Simulation summary

| compound | space group | system | functional | remark | result |
|---|---|---|---|---|---|
| (0001) rhombohedral CrTi3Se8 surface | R-3m, rhombohedral | - | r2SCAN+rVV10 | - | surface energy 0.16 J/m² |
| Fe2VSe3 | P21/c | - | hybrid DFT (HSE06) | - | energy of formation -0.77 eV per atom |
| hexagonal OsAl2 | P6422, hexagonal | without spin polarization | DFT (r2SCAN) | - | volume 13.8 Å³ per atom |
| (114) tetragonal HgBeSe2 surface | I-42d, tetragonal | - | r2SCAN+rVV10 | - | surface energy 0.60 J/m² |
| Ti3AgN | Pm-3m | - | DFT (r2SCAN) | - | shear modulus 100 GPa |
| Cd3BeSe4 | P-43m | - | r2SCAN+rVV10 | - | density 5.48 g/cm³; energy above competing phases 37 meV/atom; cohesive energy 3.08 eV/atom |
| rhombohedral Sn3WO6 | R-3, rhombohedral | - | DFT (r2SCAN) | - | volume 14.8 Å³ per atom |
| (110) orthorhombic Y4C5 surface | Pbam, orthorhombic | - | DFT (r2SCAN) | on (110), next to Y | barrier to splitting adsorbed H2 in r2SCAN 0.20 eV; energy of H2's fragments side by side in r2SCAN -0.94 eV; transition-state energy for splitting H2 in r2SCAN -0.04 eV |